Q: What does transition-state theory on optB88-vdW//r2SCAN+rVV10 give for the reaction O-[C6H12BO2]* + MoO2Cl2 → O-MoOCl2(O[C6H12BO2])* at a full inhibitor layer of pinacolborane (bound by HBpin + H* → BC6H12O2* + H2; 2.8 per nm²), less one molecule per cell, on amorphous SiO2 with 4.1 OH per nm² (1.45 nm² cell, gas at 10 Pa) (remark: not checked against measurements; one patch of a glass that a learned potential made; the slab has a lower form; with estimated vibrations)?
A: The log10(k/s⁻¹) from the adsorbed state at 400 °C is 0.4.